Computed values

ZrGeTe (space group P4/nmm), cell and coordinates from the r²SCAN meta-GGA / r2SCAN + SOC + Boltzmann transport with a constant mean free path (remark: the same calculation in r2SCAN missed its lab check; so anisotropic that a polycrystal's value can lie far from the mean) / apparent carrier density from the size of the mean Hall coefficient at 295 K 0.453 ×10²² cm⁻³ / Hall mobility at 295 K per nm of mean free path 4.30 cm²/(V s)
SrPdTl2 (space group Cmcm), r2SCAN structure, axes a < c < b / r2SCAN + Boltzmann transport with a constant mean free path (remark: this method missed its lab check) / apparent carrier density from the size of the mean Hall coefficient at 295 K 3.87 ×10²² cm⁻³ / Hall mobility at 295 K per nm of mean free path 1.01 cm²/(V s)
shandite Sn2Ni3S2, cell and coordinates from the r²SCAN meta-GGA / HSE06 + Boltzmann transport with a constant mean free path (remark: the same calculation in r2SCAN missed its lab check) / apparent carrier density from the size of the mean Hall coefficient at 295 K 3.19 ×10²² cm⁻³ / Hall mobility at 295 K per nm of mean free path 1.19 cm²/(V s)
MnP-type WP, r²SCAN meta-GGA geometry, axes labelled c, a, b from longest to shortest / HSE06 + Boltzmann transport with a constant mean free path (remark: the same calculation in r2SCAN missed its lab check; so anisotropic that a polycrystal's value can lie far from the mean) / apparent carrier density from the size of the mean Hall coefficient at 295 K 2.90 ×10²² cm⁻³ / Hall mobility at 295 K per nm of mean free path 1.16 cm²/(V s)
BiPd2O4 (space group P-1), r2SCAN structure, axes a < b < c / LAK + Boltzmann transport with a constant mean free path (remark: the same calculation in r2SCAN missed its lab check; it has a gap, or nearly one, in some functional, so may be no metal; so anisotropic that a polycrystal's value can lie far from the mean) / apparent carrier density from the size of the mean Hall coefficient at 295 K 0.178 ×10²² cm⁻³ / Hall mobility at 295 K per nm of mean free path 3.78 cm²/(V s)
Bi3Sr4 (space group I-43d), cell and coordinates from the r²SCAN meta-GGA / HSE06 + Boltzmann transport with a constant mean free path (remark: the same calculation in r2SCAN missed its lab check; without dispersion, so weakly bound layers or chains may lie too far apart) / apparent carrier density from the size of the mean Hall coefficient at 295 K 0.381 ×10²² cm⁻³ / Hall mobility at 295 K per nm of mean free path 4.05 cm²/(V s)
BaPdSn3 (space group I4mm), r2SCAN structure / LAK + Boltzmann transport with a constant mean free path (remark: the same calculation in r2SCAN missed its lab check) / apparent carrier density from the size of the mean Hall coefficient at 295 K 3.79 ×10²² cm⁻³ / Hall mobility at 295 K per nm of mean free path 0.833 cm²/(V s)
1T'-TaTe2 (space group C2/m), r2SCAN-relaxed structure, b < c < a / LAK + Boltzmann transport with a constant mean free path (remark: the same calculation in r2SCAN missed its lab check; without dispersion, so weakly bound layers or chains may lie too far apart; so anisotropic that a polycrystal's value can lie far from the mean) / apparent carrier density from the size of the mean Hall coefficient at 295 K 0.982 ×10²² cm⁻³ / Hall mobility at 295 K per nm of mean free path 1.64 cm²/(V s)
HgSr (space group Pm-3m), cell and coordinates from the r²SCAN meta-GGA / PBEsol + Boltzmann transport with a constant mean free path (remark: the same calculation in r2SCAN missed its lab check) / apparent carrier density from the size of the mean Hall coefficient at 295 K 10.9 ×10²² cm⁻³ / Hall mobility at 295 K per nm of mean free path 0.391 cm²/(V s)
CsCl-type RuHf, cell and coordinates from the r²SCAN meta-GGA / PBEsol + Boltzmann transport with a constant mean free path (remark: the same calculation in r2SCAN missed its lab check) / apparent carrier density from the size of the mean Hall coefficient at 295 K 2.78 ×10²² cm⁻³ / Hall mobility at 295 K per nm of mean free path 1.04 cm²/(V s)
Be12Pd (space group I4/mmm), cell and coordinates from the r²SCAN meta-GGA / r2SCAN + Boltzmann transport with a constant mean free path (remark: this method missed its lab check; the bands' parts of the mean Hall coefficient nearly cancel, so unequal scattering could change even its sign) / apparent carrier density from the size of the mean Hall coefficient at 295 K 2.34 ×10²² cm⁻³ / Hall mobility at 295 K per nm of mean free path 1.29 cm²/(V s)
Al3Zr3C5 (space group P63/mmc), cell and coordinates from the r²SCAN meta-GGA / PBEsol + Boltzmann transport with a constant mean free path (remark: the same calculation in r2SCAN missed its lab check; so anisotropic that a polycrystal's value can lie far from the mean; numerically unsure, as it hardly conducts in one direction) / apparent carrier density from the size of the mean Hall coefficient at 295 K 1.21 ×10²² cm⁻³